First-principles data

- 4H-carborundum (space group P6_3mc, no. 186), complex of chlorine replacing carbon and phosphorus replacing silicon, lowest-energy structure taken separately for each charge: HSE06 hybrid DFT (remark: a charge isn't stable at this strain; not checked against measurements) CTL (+1/0) referenced to the valence band edge, +2% in-plane biaxial strain on (001) 2.304 eV